Computed values

harmonic transition-state theory on optB88-vdW//rev-vdW-DF2 run on reaction Ru(acac)2(CO)2* → Ru(CH3C(O)CHC(CH2)O)(acac)(CO)2* + H* on Ru(0001) precovered with 12.6 Si per nm², 1.59 nm² cell, acac: acetylacetonate (remark: the same calculation in rev-vdW-DF2 missed its lab check on clean surfaces' barriers; the layer has a lower arrangement that the search missed; the barrier may be far too high, as the path may not begin at the reactant's lowest pose; the surface itself rearranges; the layer rearranges into a lower form than its reference; the search may have missed a lower arrangement of the layer; only an estimate, as no saddle converged; may be too fast, as any rise to the separated fragments isn't counted) finished: log₁₀ of the surface reaction probability per collision from the gas phase at 300 °C = -4.7
harmonic transition-state theory on r2SCAN+rVV10//rev-vdW-DF2 run on the reaction RhCl(PF3)2* → RhCl(PF3)* + PF3* on Rh(111) precovered with 5.1 H per nm², 1.57 nm² cell (remark: the same calculation in rev-vdW-DF2 missed its lab check on clean surfaces' barriers; the slab's lower magnetic state isn't used; may be too fast, as any rise to the separated fragments isn't counted) finished: base-10 logarithm of the reaction probability per incident gas molecule at 300 °C, if not blocked by the layer = 0.0
harmonic transition-state theory on r2SCAN+rVV10//rev-vdW-DF2 run on the reaction NH3* → NH2* + H* on Mo(110) precovered with 10.7 F per nm², 1.12 nm² cell (remark: the same calculation in rev-vdW-DF2 missed its lab check on clean surfaces' barriers; the layer has a lower arrangement that the search missed; the barrier may be too high, as the path starts above the reactants' lowest state; any barrier to entering the layer is left out) finished: base-10 logarithm of the reaction probability per incident gas molecule at 300 °C, if not blocked by the layer = -0.4
harmonic transition-state theory on optB88-vdW//rev-vdW-DF2 run on decomposition of adsorbed C₂H₂ to adsorbed CHC and adsorbed H on aluminum-terminated θ-CuAl₂(001) with 13.7 preadsorbed oxygen atoms per square nanometer, 1.46 nm² cell (remark: the same calculation in rev-vdW-DF2 missed its lab check on clean surfaces' barriers; the layer has a lower arrangement that the search missed; the surface itself rearranges; counts from the reactant's rearranged layer; may include a further rebuilding of the surface) finished: base-10 logarithm of the reaction probability per incident gas molecule at 300 °C, if not blocked by the layer = -8.7
harmonic transition-state theory on rev-vdW-DF2 run on Al–Me-amd bond scission in Al(Me-amd)I2* to AlI₂* + Me-amd* on the Al/Co-terminated CoAl(110) slab, Me-amd: N,N'-dimethylacetamidinate (remark: this method missed its lab check on barriers; close to its periodic image, so may depend on the cell's size; only an estimate, as no saddle converged; further bonds break past the saddle) finished: log₁₀ of the surface reaction probability per collision from the gas phase at 300 °C = -0.3
harmonic transition-state theory on optB88-vdW//rev-vdW-DF2 run on reaction Ir(EtCp)(cod)* → Ir(cyclo[CCH2CH2CHCHCH2CH2CH])(EtCp)* + H* on Ir(111) precovered with 7.4 O per nm², 1.61 nm² cell, cod: 1,5-cyclooctadiene (remark: the same calculation in rev-vdW-DF2 missed its lab check on clean surfaces' barriers; any barrier to entering the layer is left out; may be too fast, as any rise to the separated fragments isn't counted) finished: base-10 logarithm of the reaction probability per incident gas molecule at 300 °C, if not blocked by the layer = -0.5
harmonic transition-state theory on RPBE//rev-vdW-DF2 run on reaction SiI₃CH₃* → CH₃* + SiI₃* on Si-terminated PtSi(011) (axes b < a < c) (remark: only an estimate, as no saddle converged; further bonds break past the saddle) finished: log₁₀ of the surface reaction probability per collision from the gas phase at 300 °C = -18.4
harmonic transition-state theory on rev-vdW-DF2 run on reaction HBr* → Br* + H* on Si-terminated C54-TiSi2(111) precovered with 18.4 Si per nm², 1.36 nm² cell (remark: this method missed its lab check on clean surfaces' barriers; the surface itself rearranges; the layer rearranges into a lower form than its reference; the layer is metastable; a lower path, on which other bonds change too, may exist) finished: log₁₀ of the surface reaction probability per collision from the gas phase at 300 °C = 0.0
harmonic transition-state theory on optB88-vdW//rev-vdW-DF2 run on the reaction AlHF2* → AlHF* + F* on Al/Ir-terminated IrAl(110) (remark: the same calculation in rev-vdW-DF2 missed its lab check on barriers; the saddle has no imaginary mode on a rigid slab) finished: log₁₀ of the surface reaction probability per collision from the gas phase at 300 °C = 0.0
harmonic transition-state theory on rev-vdW-DF2 run on reaction O2* → 2 O* on Ru/Si-terminated CsCl-type RuSi(110) precovered with 13.4 O per nm², 0.97 nm² cell (remark: this method missed its lab check on clean surfaces' barriers; the layer has a lower arrangement that the search missed; the surface itself rearranges; the layer rearranges into a higher form than its reference, and a lower one may exist; may include a further rebuilding of the surface; the path may rise further; any barrier to entering the layer is left out; only an estimate, as no saddle converged) finished: base-10 logarithm of the reaction probability per incident gas molecule at 300 °C, if not blocked by the layer = 0.0
harmonic transition-state theory on RPBE//rev-vdW-DF2 run on the reaction SiH4* → SiH3* + H* on Si-terminated tetragonal MoSi2(112) precovered with 14.5 F per nm², 1.24 nm² cell (remark: the layer has a lower arrangement that the search missed; the barrier may be too high, as the path starts above the reactants' lowest state; the saddle has no imaginary mode on a rigid slab; the surface itself rearranges; the layer rearranges into a higher form than its reference, and a lower one may exist; may include a further rebuilding of the surface) finished: base-10 logarithm of the reaction probability per incident gas molecule at 300 °C, if not blocked by the layer = -22.1
harmonic transition-state theory on RPBE//rev-vdW-DF2 run on reaction RhCl3* → RhCl2* + Cl* on Si-terminated MnP-type RhSi(011) (axes b < a < c) precovered with 3.8 N(CH3)2 per nm², 1.58 nm² cell (remark: the layer rearranges into a higher form than its reference, and a lower one may exist; may be too fast, as any rise to the separated fragments isn't counted) finished: base-10 logarithm of the reaction probability per incident gas molecule at 300 °C, if not blocked by the layer = 0.0
harmonic transition-state theory on rev-vdW-DF2 run on reaction Ni(acac)2* → Ni(CH3C(O)CC(CH3)O)(acac)* + H* on Al/Ni-terminated NiAl(110) precovered with 12.2 Al per nm², 1.64 nm² cell, acac: acetylacetonate (remark: this method missed its lab check on clean surfaces' barriers; may be too fast, as any rise to the separated fragments isn't counted) finished: log₁₀ of the surface reaction probability per collision from the gas phase at 300 °C = 0.0